{"compound": "In2SiO4F2", "space_group": "No. 62", "method": "r2SCAN", "crystallographic density D_x [g/cm³]": 5.72, "energy relative to competing phases [meV per atom]": 7, "E_coh [eV atom⁻¹]": 5.05}
{"compound": "Cu3TaPdTe4", "space_group": "No. 215", "method": "r²SCAN+rVV10", "crystallographic density D_x [g/cm³]": 7.50, "energy relative to competing phases [meV per atom]": 150, "E_coh [eV atom⁻¹]": 4.07}
{"compound": "MgPd2Ga", "space_group": "Fm-3m", "method": "r2SCAN", "crystallographic density D_x [g/cm³]": 8.56, "E_coh [eV atom⁻¹]": 3.90, "DOS at the Fermi level [per eV per atom]": 0.372}
{"compound": "Ta4FeSiB2", "space_group": "No. 140", "method": "r2SCAN", "crystallographic density D_x [g/cm³]": 13.14, "energy relative to competing phases [meV per atom]": 2, "E_coh [eV atom⁻¹]": 7.39, "DOS at the Fermi level [per eV per atom]": 0.19}
{"compound": "BaLaSiO3N", "space_group": "No. 62", "method": "r2SCAN", "crystallographic density D_x [g/cm³]": 5.88, "energy relative to competing phases [meV per atom]": 32, "E_coh [eV atom⁻¹]": 6.30}
{"compound": "In3N", "space_group": "No. 44", "method": "r2SCAN", "crystallographic density D_x [g/cm³]": 6.91, "E_coh [eV atom⁻¹]": 2.85, "DOS at the Fermi level [per eV per atom]": 0.323}
{"compound": "yttrium metaborate (YB3O6)", "space_group": "No. 60", "method": "r2SCAN", "crystallographic density D_x [g/cm³]": 3.71, "energy relative to competing phases [meV per atom]": -1, "E_coh [eV atom⁻¹]": 6.94}
{"compound": "Fe6GeAs", "space_group": "No. 187", "method": "r2SCAN", "crystallographic density D_x [g/cm³]": 8.03, "energy relative to competing phases [meV per atom]": 47, "E_coh [eV atom⁻¹]": 4.37, "DOS at the Fermi level [per eV per atom]": 0.55}